- AgMgPO4 (I-4): r²SCAN field gradient Vzz (Ag) 5.80 ×10²¹ V/m², field gradient's asymmetry (Ag) 0.00, field gradient Vzz (Mg) 0.59 ×10²¹ V/m², field gradient's asymmetry (Mg) 0.00, quadrupole coupling size (Mg) 2.83 MHz, highest NQR line (Mg) 0.848 MHz
- Gd4NCl5 (C2/m): r²SCAN mean Bader charge (Gd) 1.50 e, mean Bader charge (N) -2.01 e, mean Bader charge (Cl) -0.80 e
- LaMgON (Pca21): r²SCAN bulk over shear modulus 2.40, longitudinal sound speed 5.50 km/s, transverse sound speed 2.85 km/s, mean sound speed 3.19 km/s, Debye temperature 379 K, minimum lattice thermal conductivity 0.99 W/(m K)
- ScTeS (Cmcm): r2SCAN+rVV10 elastic constant (C44) 13.6 GPa, elastic constant (C55) 28.1 GPa, elastic constant (C66) 20.2 GPa
- LaAg8Se6 (R-3): r²SCAN volume 24.2 Å³ per atom
- Ag2MgCl6 (P21/c): r2SCAN+rVV10 distance to the next valence band of its spin 0.00 eV
- Y2Mn2Ge2C (C2/m): r²SCAN log moment slope with log volume 1.13, hydrostatic bulk modulus 94.6 GPa
- Ca2CdCl6 (C2/m): r2SCAN+rVV10 hole mass (at 8° from a) 1.2 m_e, hole mass (along b) 4.6 m_e, hole mass (at 8° from the normal to the ab plane) 7.1 m_e
- CsNaCoCl4 (P21/m): r2SCAN+U+rVV10 electron mass (at 3° from c) 23 m_e
- Li3LaBi2 (P-3m1): HSE theoretical least direct gap 1.10 eV, theoretical band gap with spin-orbit coupling 0.00 eV
- Er2Ni2Ga (Immm): r²SCAN volume 17.7 Å³ per atom
- Y8GaSn2 (C2/m): r²SCAN resistivity times mean free path along worst axis 45.2 ×10⁻¹⁶ Ω m², spin polarisation of current 4 %
- Nb5Mo4Pt (P4/mmm): r²SCAN formation energy -0.21 eV per atom
- Y2OTe2 (Ibam): r2SCAN+rVV10 field gradient Vzz (Te) 3.57 ×10²¹ V/m², field gradient's asymmetry (Te) 0.01
- SrNiBi2 (C2/m): r2SCAN+rVV10 electrons per atom (filled shells, Ni 3d) 9.0, band centre from the Fermi level (filled shells, Ni 3d) -1.68 eV, electrons per atom (filled shells, Bi 6s) 1.8, band centre from the Fermi level (filled shells, Bi 6s) -10.99 eV, electrons per atom (filled shells, Bi 6p) 3.8, band centre from the Fermi level (filled shells, Bi 6p) -2.58 eV
- RbHg(HF2)F4 (P-1): r²SCAN distance to the next valence band 0.24 eV
- V2CrPd (P4/mmm): r²SCAN plasma frequency 3.86 eV, rms Fermi velocity 2.93 ×10⁵ m/s, resistivity times mean free path 12.1 ×10⁻¹⁶ Ω m², lowest plasma frequency 3.03 eV, highest plasma frequency 4.22 eV, resistivity times mean free path along best axis 10.9 ×10⁻¹⁶ Ω m²
- CuScTe2 (P-421m): r2SCAN+rVV10 mean Bader charge (Cu) 0.22 e, mean Bader charge (Sc) 1.67 e, mean Bader charge (Te) -0.95 e
- Ba6SrMg5 (Immm): r²SCAN volume 44.5 Å³ per atom
- Cs2AgAcI6 (P-3m1): r2SCAN+rVV10 mean Bader basin volume (Cs) 44.4 Å³, mean Bader basin volume (Ag) 20.8 Å³, mean Bader basin volume (Ac) 25.6 Å³, mean Bader basin volume (I) 52.7 Å³
- Ti4Co4Si7 (I4/mmm): r²SCAN formation energy -0.70 eV per atom
- RbK2Au3Sb2 (R-3m): r2SCAN+SOC r2SCAN gap with the coupling 0.90 eV
- Ba4Eu4Zn3PtO15 (P63mc): r²SCAN formation energy -2.50 eV per atom
- Li2PbTcCl8 (P-1): r2SCAN+rVV10 magnetic moment 0.00 μB per atom
- EuHAt (P4/nmm): r2SCAN+rVV10 electron density of states mass 0.51 m_e, effective density of conduction states at 300 K 9.1e+18 per cm³, distance to the next conduction band of its spin 0.00 eV, distance to the conduction bottom of the other spin 0.47 eV, hole mass 28 m_e, hole density of states mass 24 m_e
- C24H40O2 (P-1): r2SCAN+rVV10 energy above hull 135 meV/atom, cohesive energy 4.44 eV/atom, density 1.19 g/cm³
- Ti3Ni2IrAl3 (P-62m): r²SCAN mean Bader basin volume (Ti) 10.6 Å³, mean Bader basin volume (Ni) 20.8 Å³, mean Bader basin volume (Ir) 29.3 Å³, mean Bader basin volume (Al) 8.7 Å³
- Ba2AgIn2 (C2/m): r²SCAN states at the Fermi level 0.55 per eV per atom
- AlSiTe (R-3m): r2SCAN+rVV10 elastic constant (C11) 104 GPa, elastic constant (C12) 26.9 GPa, elastic constant (C13) 10.7 GPa, elastic constant (C33) 40.5 GPa, elastic constant (C44) 12.1 GPa, elastic constant (C14) -1.3 GPa
- BaScO(AsO4) (C2/c): r²SCAN distance to the next valence band 0.07 eV
- TlCeAgS3 (Cmcm): r2SCAN+rVV10 electron mass (along a) 34 m_e
- C14H12CoN8 (P-1): r2SCAN+rVV10 formation energy 0.06 eV per atom